{"compound": "monoclinic C₂H₈NBr", "space_group": "No. 11", "method": "r2SCAN+rVV10", "avg. Bader vol. (C) [Å^3]": 9.0, "avg. Bader vol. (H) [Å^3]": 5.1, "avg. Bader vol. (N) [Å^3]": 12.9, "avg. Bader vol. (Br) [Å^3]": 40.3}
{"compound": "orthorhombic Ag1 Br3 Cl1 Rb2", "space_group": "No. 38", "method": "r2SCAN+rVV10 shifted to the HSE06 gap", "theoretical offset of the absorption onset above the band gap [eV]": 0.09, "direct optical absorption onset E_onset at 10 μm⁻¹ [eV]": 1.38, "direct absorption coefficient at 589 nm [per μm]": 0.00, "limiting efficiency of a 0.5-micrometre-thick solar cell based on the direct absorption spectrum [%]": 21.9}
{"compound": "orthorhombic B4 Ni2 Sc1", "space_group": "No. 71", "method": "r²SCAN", "avg. Bader vol. (Sc) [Å^3]": 8.4, "avg. Bader vol. (Ni) [Å^3]": 10.2, "avg. Bader vol. (B) [Å^3]": 8.2}
{"compound": "LaPtAgSn2", "space_group": "P4/nmm", "method": "r²SCAN", "remark": "metallic, and in good metals electrons carry most of the heat", "ratio of bulk modulus to shear modulus": 2.91, "longitudinal speed of sound [km s⁻¹]": 3.80, "S-wave velocity VS [km s⁻¹]": 1.85, "Debye velocity [km s⁻¹]": 2.07, "Debye temperature TD [K]": 215, "minimum lattice thermal conductivity [W m-1 K-1]": 0.51}
{"compound": "cubic Am1 Cl6 Cu1 Fr2", "space_group": "No. 225", "method": "r2SCAN+rVV10", "nearest-neighbour bond length d(Cu–Cl) [Å]": 2.51, "nearest-neighbour bond length d(Am–Cl) [Å]": 2.73, "nearest-neighbour bond length d(Fr–Cl) [Å]": 3.71}
{"compound": "monoclinic Cl6 Fe1 K3 Na1", "space_group": "No. 12", "method": "r2SCAN+U+rVV10", "electron DOS mass mde [m₀]": 10, "CB effective density of states at room temperature [cm⁻³]": 8e+20, "gap to the next-higher conduction band in the same spin channel [eV]": 0.18, "mh* (DOS) [m₀]": 20, "valence-band effective DOS at room temperature [cm⁻³]": 2.3e+21, "VB1–VB2 splitting in the spin channel of the VBM [eV]": 0.45}
{"compound": "LiNiZnGa", "space_group": "F-43m", "method": "r²SCAN", "Ni 3d orbital occupancy per atom": 9.0, "occupied Ni 3d band centre relative to EF [eV]": -1.88, "Zn 3d orbital occupancy per atom": 10, "occupied Zn 3d band centre relative to EF [eV]": -7.48, "Ga 4s orbital occupancy per atom": 1.4, "occupied Ga 4s band centre relative to EF [eV]": -6.92}
{"compound": "BaNbS3", "space_group": "Pm-3m", "method": "r²SCAN", "avg. Bader vol. (Ba) [Å^3]": 26.3, "avg. Bader vol. (Nb) [Å^3]": 12.2, "avg. Bader vol. (S) [Å^3]": 25.9}
{"compound": "Cu2MnAsO6", "space_group": "P1", "method": "r2SCAN+U", "Curie–Weiss temperature [K]": -8.8}
{"compound": "orthorhombic Mn1 Ru5 Ti6", "space_group": "No. 71", "method": "r²SCAN", "avg. Bader charge (Ti) [e]": 1.40, "avg. Bader charge (Mn) [e]": -0.79, "avg. Bader charge (Ru) [e]": -1.52}
{"compound": "monoclinic As2 Ge1 La4 Te1", "space_group": "No. 10", "method": "r2SCAN+rVV10", "remark": "metallic, and in good metals electrons carry most of the heat", "ratio of bulk modulus to shear modulus": 1.73, "longitudinal speed of sound [km s⁻¹]": 4.35, "S-wave velocity VS [km s⁻¹]": 2.49, "Debye velocity [km s⁻¹]": 2.76, "Debye temperature TD [K]": 263, "minimum lattice thermal conductivity [W m-1 K-1]": 0.53}
{"compound": "rhombohedral C1 Hf2 N1", "space_group": "No. 166", "method": "r²SCAN", "Fermi-level DOS projected onto Hf 5d orbitals (per eV per Hf atom)": 0.32, "Fermi-level DOS projected onto C 2p orbitals (per eV per C atom)": 0.094, "Fermi-level DOS projected onto N 2p orbitals (per eV per N atom)": 0.11}
{"compound": "orthorhombic Cr1 W5", "space_group": "No. 65", "method": "r²SCAN", "atomic volume [A^3/atom]": 15.2}
{"compound": "rhombohedral K1 Ni2 S3", "space_group": "No. 166", "method": "r²SCAN", "energy separation between the two highest valence bands [eV]": 0.00}
{"compound": "Sr11Sb10", "space_group": "I4/mmm", "method": "r2SCAN+rVV10", "avg. Bader charge (Sr) [e]": 1.38, "avg. Bader charge (Sb) [e]": -1.51}
{"compound": "tetragonal Al2 Co3 Ir2 Ti1", "space_group": "No. 115", "method": "r²SCAN", "unsigned on-site spin magnetic moment (Ti, w/ SOC) [μB]": 0.19, "unsigned on-site spin magnetic moment (Ir, w/ SOC) [μB]": 0.19, "total spin moment (SOC included) [μB per formula unit]": 4.74}
{"compound": "tetragonal Ga6 Sc1 Y1", "space_group": "No. 123", "method": "r²SCAN", "Ga 4p orbital occupancy per atom": 2.0, "occupied Ga 4p band centre relative to EF [eV]": -3.55}
{"compound": "tetragonal Ni4 Rh4 Zn1", "space_group": "No. 139", "method": "r²SCAN", "atomic volume [A^3/atom]": 12.5}
{"compound": "Zn2Ga", "space_group": "I4/mmm", "method": "r²SCAN", "unscreened free-electron (Drude) plasma energy [eV]": 9.36, "lowest principal unscreened plasma frequency [eV]": 5.97, "lowest-energy plasmon [eV]": 12.90, "solar absorptivity of the opaque material [%]": 23, "T_vis of a 10 nm film [%]": 7, "width of the photon-energy range with hyperbolic dispersion [eV]": 0.43}
{"compound": "tetragonal Ge4 Mg1 Ni3 Y2", "space_group": "No. 115", "method": "r²SCAN", "average interband dielectric loss factor ε″ over the 800–2500 nm band": 25}
{"compound": "tetragonal Cu1 Ga4 Ir3 Y2", "space_group": "No. 115", "method": "r²SCAN", "width of the photon-energy range with hyperbolic dispersion [eV]": 0.00, "average interband dielectric loss factor ε″ over the 800–2500 nm band": 42}
{"compound": "hexagonal Ba1 Ir1", "space_group": "No. 194", "method": "r²SCAN", "remark": "metallic, and in good metals electrons carry most of the heat", "ratio of bulk modulus to shear modulus": 2.99, "longitudinal speed of sound [km s⁻¹]": 3.18, "S-wave velocity VS [km s⁻¹]": 1.53, "Debye velocity [km s⁻¹]": 1.72, "Debye temperature TD [K]": 164, "minimum lattice thermal conductivity [W m-1 K-1]": 0.36}
{"compound": "cubic Ca1 Ir4 Sr1", "space_group": "No. 216", "method": "r²SCAN", "bulk modulus K [GPa]": 169}
{"compound": "tetragonal Ag3 Cu1 Mg4", "space_group": "No. 123", "method": "r²SCAN", "bulk modulus K [GPa]": 72}